First-principles data

S impurity at the Σ9 (114)[11̄0] symmetric tilt grain boundary in face-centered cubic Ir, substituting for Ir 0.8 Å from the boundary plane, one solute atom per 1.25 nm² by DFT-r2SCAN (remark: this method missed its lab check) → segregation energy ΔE_seg from a bulk Ir substitutional site (negative if bound) -1.45 eV
Si at the coincidence interface of Ir(111) with N-terminated TiN(111), one solute atom per 1.02 nm², matched at 16:13 surface cells, rotated by 13.9°, TiN strained by 0.8% and 0.8% by DFT-PBEsol (remark: not checked against measurements; an idealized interface, with no sites tried inside the TiN) → E_seg,min (from a bulk Ir substitutional site, negative if bound) -1.34 eV